Calculated properties

Rh10SnPb [C2/m] (-2% uniaxial strain along [100]) was studied in r²SCAN, where its longest Rh bond length in the first coordination shell equals 2.857 Å and its average transverse strain equals 0.754 %.
Rh2Ni2Mg3In [Fmmm] (-3% biaxial strain in the (100) plane) was studied in r²SCAN, where its longest Rh bond length in the first coordination shell equals 2.661 Å and its strain component in the direction normal to (100) equals 3.564 %.
monoclinic NbRh [P2/m] (pressurized to 6 GPa) was studied in r²SCAN, where its longest Rh bond length in the first coordination shell equals 2.884 Å and its volumetric strain equals -2.459 %.
Within r²SCAN, RhTeS2 [C2/m] (+1.6% biaxial strain in the (001) plane) is found to have a longest Rh bond length in the first coordination shell of 2.392 Å and a strain component in the direction normal to (001) of -0.739 %.
Within r²SCAN, orthorhombic Mn2RhB2 [Cmmm] is found to have a longest Rh bond length in the first coordination shell of 2.253 Å.
Mg4NiRh [Cmmm] (-2% biaxial strain in the (010) plane) was studied in r²SCAN, where its longest Rh bond length in the first coordination shell equals 2.653 Å and its strain component in the direction normal to (010) equals 1.287 %.
Within r²SCAN, orthorhombic Mg3RhGa2 [Immm] (+1% axial strain in the [100] direction) is found to have a longest Rh bond length in the first coordination shell of 2.733 Å.
Within PBEsol, HfTa3Rh4 [Cm] (+1.6% biaxial strain in the (001) plane) is found to have a longest Rh bond length in the first coordination shell of 3.234 Å and a strain component in the direction normal to (001) of -1.320 %.
orthorhombic WRh [Pmma] (-1.2% biaxial strain parallel to (010)) was studied in r²SCAN, where its longest Rh bond length in the first coordination shell equals 2.762 Å and its strain component in the direction normal to (010) equals 0.750 %.